Computed values

crystal & space group & system & method & remark & result \\
\hline
sodium ferrite (NaFeO$_2$) & No. 7 & Cl$_\text{O}$ (site 2 of 2), 1 in 16 & HSE06 & doubtful: the result may have an error that comes from the set-up or the analysis & mean distance from the doped site to its 2 nearest neighbours 2.442 Å \\
O$_3$SbTl & No. 148 & F$_\text{O}$, 1 in 18 & r2SCAN & doubtful: the result may have an error that comes from the set-up or the analysis & mean distance from the doped site to its 2 nearest neighbours 2.328 Å \\
barium aluminate (BaAl$_2$O$_4$) & No. 182 & As$_\text{O}$ (5-fold site), 3.12% As & HSE06 & - & mean distance from the doped site to its 2 nearest neighbours 2.436 Å; change in volume per atom 2.123 % \\
strontium stannate (SrSnO$_3$) & No. 74 & Si$_\text{O}$ (3-fold site), 1 in 18 & HSE06 & - & mean distance from the doped site to its 2 nearest neighbours 2.127 Å; change in volume per atom 7.245 % \\
cinnabar-type mercuric oxide & - & Ir$_\text{Hg}$, 16.7% Ir & r2SCAN+rVV10 & doubtful & mean distance from the doped site to its 2 nearest neighbours 2.083 Å \\
potassium hydrogen selenite (KHSeO$_3$) & No. 2 & Cl$_\text{O}$ (next to 1 H and 1 Se), 1 in 12 & HSE06 & - & mean distance from the doped site to its 2 nearest neighbours 2.582 Å; change in volume per atom 22.31 % \\
Ba$_3$S$_7$Ti$_2$ & No. 139 & Te$_\text{S}$ (site 3 of 3), 1 in 14 & r2SCAN & - & mean distance from the doped site to its 2 nearest neighbours 2.682 Å; change in volume per atom 3.586 % \\
Sr2AlNbO6 & Fm-3m & S substituting for O, 1 in 24 & r2SCAN & - & mean distance from the doped site to its 2 nearest neighbours 2.243 Å; change in volume per atom 3.855 % \\
K$_2$PtTe$_2$ & No. 12 & Cl$_\text{Te}$, 1 in 14 & r2SCAN & doubtful: the result may have an error that comes from the set-up or the analysis & mean distance from the doped site to its 2 nearest neighbours 2.893 Å \\
CuC2N3 & Cmcm & Sc substituting for Cu, 1 in 6 & r2SCAN+D3(BJ) & - & mean distance from the doped site to its 2 nearest neighbours 2.149 Å; change in volume per atom -10.09 % \\
F$_6$LiW & No. 225 & Br$_\text{F}$, 1 in 24 & PBEsol & doubtful: the cells may differ in a second way, such as a distortion that only some of them made, so their differences needn't come from the stated change & mean distance from the doped site to its 2 nearest neighbours 2.776 Å; change in volume per atom 15.60 % \\
BCuSSe & No. 24 & Br$_\text{S}$, 1 in 8 & r2SCAN & doubtful: the result may have an error that comes from the set-up or the analysis & mean distance from the doped site to its 2 nearest neighbours 2.291 Å \\
AgF$_{12}$Nb$_2$ & - & Br$_\text{F}$ (site 3 of 6) in a sheet, 1 in 24 & r2SCAN & doubtful: the cells may differ in a second way, such as a distortion that only some of them made, so their differences needn't come from the stated change & mean distance from the doped site to its 2 nearest neighbours 2.488 Å \\
cubic inverse perovskite Ca$_3$GeO & - & Na$_\text{Ca}$, 1 in 24 & r2SCAN & doubtful: a reported test of magnetic order or of stability may not show what is said of it & mean distance from the doped site to its 2 nearest neighbours 2.387 Å \\
BaSn2O3 & C2/c & H substituting for O (site 2 of 2), 1 in 18 & r2SCAN & doubtful: a label or description may not fit the structure that was computed & mean distance from the doped site to its 2 nearest neighbours 2.264 Å \\
ClI$_2$Ti & No. 40 & Zr$_\text{Ti}$, 1 in 8 & r2SCAN+rVV10 & - & mean distance from the doped site to its 2 nearest neighbours 2.547 Å \\